Calculated properties

Q: What does rev-vdW-DF2 give for PHF2 (P212121) (ε_biax = -2.25% in the (001) plane)?
A: The strain energy E_s is 1.159 meV per atom and the avg. in-plane stress (+ = tension) is -0.614 GPa.